## RhCl(CO)2* → Rh(CO)2* + Cl* on Rh(111) precovered with 6.0 NH/nm², in-plane cell area 1.01 nm²
r²SCAN+rVV10//rev-vdW-DF2 results
remark: the same calculation in rev-vdW-DF2 missed its lab check on clean surfaces' barriers; the barrier may be too high, as the path starts above the reactants' lowest state; the saddle has no imaginary mode on a rigid slab; the slab's lower magnetic state isn't used
ETS − E(gas-phase reactant): -2.86 eV
difference in gas-referenced transition-state energy between the covered and clean surfaces (covered − clean): 1.02 eV

## Cl impurity at the (10-11) symmetric tilt boundary with [1-210] tilt axis in hexagonal close-packed Ru, area per solute atom of 0.66 nm²
DFT (PBEsol) results
remark: the same calculation in r2SCAN missed its lab check
solute binding energy at the most stable site relative to a substitutional site in bulk Ru, negative if bound: -0.71 eV

## hydrogen-free silicon oxycarbide glass with 9 atomic percent carbon (simulated as Si42C10O64), one triplet O2 molecule, most stable site in a single supercell, center 3.1 Å from the nearest unperturbed host atom, shortest guest–host distance d(O–O) = 3.02 Å, static
r²SCAN+rVV10 results
remark: the glass is a bond-switching model; the search can miss sites where the gas takes an electron or reacts
highest harmonic eigenfrequency of the guest with the glass immobilised: 1640 1/cm
harmonic vibrational frequency of the guest's 2nd highest mode with the glass atoms frozen: 110 1/cm
guest harm. vib. freq. (3rd highest, glass fixed): 80 1/cm
ω_harm of the guest (4th highest mode, fixed host): 70 1/cm
ω_harm of the guest (5th highest mode, fixed host): 60 1/cm
ω_harm of the guest (6th highest mode, fixed host): 50 1/cm

## (2×2) phase of fcc-site O on Ir(111) at 1/4 ML coverage, C atom (in C2H5; bonded to 2 H and C, and to O of the surface) of reacted GaEt3 (split into C2H5Ga (on Ir and O), C2H5 (on O) and C2H5 (on Ir)), coverage 0.98 × 10¹⁴ cm⁻²
r²SCAN on r²SCAN+rVV10 geometries results
remark: other products may be lower
Bader atomic charge q(C) in the electronic ground state: 0.47 e
Bader charge on core-ionised C, counting the hole's positive charge: -0.58 e
number of electrons gained by the adsorbate on core-hole formation from Bader analysis, which overestimates the charge transfer: 0.92

## alpha-Al2O3, defect pair of interstitial oxygen and a carbon-on-aluminum substitution, charge 0, spin 1/2, about C1 symmetry, nucleus: Al with 6 O at 1.80 to 2.02 Å, 1.86 Å from the atom with the most spin
DD-PBE0 on HSE06 geometries results
remark: this charge is never the stable one; the isotropic part lacks core polarization
isotropic hyperfine parameter a for ²⁷Al: -12.1 MHz
²⁷Al anisotropic hyperfine constant b (A∥ = a + 2b): 0.80 MHz

## TiN(111), with a full layer of O in the places of the next N, and H on one O in three, reaction O-H* + Ru(EtCp)2 → O-Ru(EtCp)* + EtCpH (Ru(EtCp)2 = bis(ethylcyclopentadienyl)ruthenium), 0.93 nm² cell
r²SCAN+rVV10 results
remark: crowded by its periodic images; the saddle covers only part of the step
atoms-in-molecules (AIM) charge of the reacting O atom at the transition state: -1.26 e
atoms-in-molecules (AIM) charge of the reacting H atom at the transition state: 0.07 e
atoms-in-molecules (AIM) charge of the reacting Ru atom at the transition state: 0.75 e

## O vacancy in the vicinity of the a-InGaZnO4/a-SiO2 interface (model no. 2), at a depth of 3.0 Å in amorphous SiO2 from interface 2, 2-fold coordinated by Si
TASK results
remark: one site in one model; shallow levels aren't counted; a nearby site is lower; a lower state of another sort isn't counted
stable charge state q at EF = EV (amorphous InGaZnO4): 2 e
stable charge q with the Fermi energy at the amorphous InGaZnO4 conduction-band edge: 0.00 e

## gas-phase reaction CrO2Et2 → CrO2HEt + C2H4
PBE0-D3(BJ) results
remark: not checked against measurements
molar enthalpy of reaction, Δ_rH_m, at 298 K: 135.2 kJ mol⁻¹
reaction entropy ΔSr (298 K, 1 bar): 145 J/(mol K)

## Σ13 (431)[-111] symmetric tilt grain boundary in bcc W
LAK + Landauer transport results
remark: the same calculation in r2SCAN missed its lab check
ASR (area-specific resistance): 1.89 fΩ m²
R̄: 57.6 %
conductance per area from the Landauer formula: 0.3049 ×10¹⁵ S/m²

## gaseous RhCl(CO)2⁻, doublet, anion of: dicarbonylchlororhodium
ωB97X-D3(BJ) results
zero-point energy EZP: 0.435 eV
lowest harmonic frequency: 30 1/cm
maximum harmonic vibrational wavenumber: 2032 1/cm

## SF6 adsorbed on bare Cu(111), coverage 1.14 per nm², intact
r²SCAN+rVV10 results
remark: at best metastable, as a reacted form is lower in r2SCAN+rVV10
shortest nonbonded F···Cu distance between adsorbate F and surface Cu: 3.07 Å
maximum change in S–F bond length upon adsorption: 0.005 Å

## a-In–Ga–Zn–O with cation ratio In:Ga:Zn = 1:1:2, O atom (neighbours Ga at 1.87 Å (which has 4 O), Zn at 1.91 Å (4 O), Ga at 2.01 Å (5 O); 3.15 Å from the defect) at an O vacancy (charge +1; the missing O was bonded to 1 In and 2 Zn; nearest metals Zn at 1.7 Å, Zn at 2.2 Å, In at 2.2 Å, Zn at 2.8 Å and In at 3.2 Å)
LAK on r²SCAN geometries results
remark: a learned potential made the glass; it may ionize in a larger cell; this form is never the stable one in HSE06
s-orbital spin population in the atom's PAW sphere: 0.003 electrons
l = 1 projected spin population in the atom's PAW augmentation sphere: 0.025 electrons

## NH2/NH-terminated amorphous Si3N4 (4.3 NH2/nm², 4.3 NH/nm²), MoO2Cl2 adsorbed on a full inhibitor layer of benzotriazole (bound by benzotriazole + NH2* → C6H4N3* + NH3; 3.4 per nm²), cell footprint 1.16 nm², gas pressure set to 10 Pa
transition-state theory on r²SCAN+rVV10 results
remark: not checked against measurements; one patch of a glass that a learned potential made; the slab has a lower form; with estimated vibrations
log10(equilibrium coverage) of the molecularly adsorbed species at 400 °C, as a fraction of sites and with reactions neglected: -7.5

## gas-phase dissociative electron attachment e⁻ + MeSH → SMe⁻ + H, parent molecule: methanethiol
PBE0-D3(BJ)//ωB97X-D3(BJ) results
remark: not checked against measurements
0 K thermochemical threshold energy: 1.85 eV

## wurtzite ZnO (P63mc), Ga on Zn's site next to N on O's site, charge 0, atom: N with 1 Ga at 1.84 Å and 3 Zn at 1.94 to 1.95 Å, part of the defect
DFT (r2SCAN) results
ground-state q_Bader(N): -1.52 e

## gas-phase reaction MoOF4 + Si(NH2)(OSiH3)3 → MoO(NH2)F3 + SiF(OSiH3)3, second reactant: a molecular model of an amino group on oxide; surface modeled: silicon oxynitride
ωB97M-V//ωB97X-D3(BJ) results
remark: not checked against measurements
enthalpic barrier at 298 K from infinitely separated reactants along the singlet reaction path: -19.0 kJ mol⁻¹

## the aqueous equilibrium [In(H2O)6]³⁺ + CN⁻ ⇌ [In(CN)(H2O)6]²⁺, ligand, in any protonation state: cyanide
LC-ωPBE-D3(BJ)/SMD//B3LYP-D4 with no outer waters results
remark: the same calculation in ωB97M-V/SMD missed its lab check; the method's mean absolute error on like measurements is 8.8 log units
log10 of the association constant at 25 °C: 12.3

## amorphous In-Ga-O with In:Ga = 1:1, O atom (bonded to 4 In; 2.96 Å from the defect) at interstitial H (charge +1; as a hydroxyl; nearest metals In at 2.7 Å, In at 2.7 Å, In at 2.9 Å, Ga at 2.9 Å and In at 3.0 Å)
HSE06 on r²SCAN geometries results
remark: such values missed their lab check; a learned potential made the glass
electric quadrupole coupling constant C_Q of the O-17 nucleus: 1.52 MHz

## 2H-WSe2 (P63/mmc), Be on W's site
DD-RSH-CAM results
remark: this charge state isn't settled
closest beryllium–selenium distance, charge state +1: 2.15 Å
displacement of Be from the lattice site in charge state +1: 0.81 Å
closest beryllium–selenium distance, charge state -3: 2.26 Å
displacement of Be from the lattice site in charge state -3: 0.76 Å

## one Ru atom adsorbed on the Ta(110) slab with an applied equibiaxial tensile strain of 1.5%
transition-state theory on PBEsol with r²SCAN+rVV10's prefactor results
remark: not checked against measurements
per-path rate constant for hopping in the lowest-barrier direction at 25 °C: 1.3 s⁻¹
per-path rate constant for hopping in the lowest-barrier direction at 100 °C: 340 s⁻¹
per-path rate constant for hopping in the lowest-barrier direction at 250 °C: 200000 s⁻¹
per-path rate constant for hopping in the lowest-barrier direction at 400 °C: 6.9e+06 s⁻¹

## InGaZnO4 (#10), defect pair of an oxygen vacancy and an aluminum-on-zinc substitution, ordered cation arrangement, at the O site with 3 In and 1 Zn nearest neighbours, mean distance 2.12 Å, net magnetization 1 μB in charge state +2 and 0 μB in charge state +1, metastable structure in charge state +1
r²SCAN + one-dimensional multiphonon theory with HSE06 coupling results
remark: one charge is never the lowest (negative U); the pair isn't bound at some charges; near or past the s-wave limit, so it only shows fast capture; such values missed their lab check badly, and real capture can be far faster
electron trapping cross-section at room temperature, direct multiphonon mechanism, trap charge +2 before capture: 1.6e-12 cm²

## reaction 7 Al(CH3CH(CH2)CH3)3(g) + TiBr4(g) → Al3Ti(s) + 4 Al(CH3CH(CH2)CH3)2Br(g) + 13 CH3C(CH2)CH3(g) + 13/2 H2(g)
rev-vdW-DF2 results
remark: this method missed its lab check, putting depositions too far uphill
reaction energy without zero-point or thermal corrections: 7.49 eV
ΔrG at 200 °C, pi = 1 bar for every gas: -5.39 eV
ΔrG at 300 °C, pi = 1 bar for every gas: -7.68 eV
ΔrG at 400 °C, pi = 1 bar for every gas: -9.99 eV

## gas-phase DEA reaction OCH2CF3 + e⁻ → CF3CH2⁻ + O, parent molecule: 2,2,2-trifluoroethoxyl radical
ωB97M-V//ωB97X-D3(BJ) results
remark: not checked against measurements
0 K thermochemical threshold energy: 2.47 eV

## amorphous In-Ga-Zn oxide (In:Ga:Zn = 2:1:1), In atom (neighbours O at 2.17, 2.20, 2.21, 2.28 and 2.32 Å; H at 1.79 Å; nearest metal Zn at 2.93 Å; 1.79 Å from the defect) at interstitial H (charge -1; as H on metal; nearest metals In at 1.8 Å, Zn at 2.0 Å, In at 2.8 Å, In at 2.9 Å and Ga at 2.9 Å)
HSE06 ΔSCF on r²SCAN geometries results
remark: not checked against measurements; a learned potential made the glass; usually not the lowest form at this charge; without the cell's charged background, about 0.2 eV higher per unit of positive charge
In 3d binding energy relative to the average for indium in the defect-free film: -0.16 eV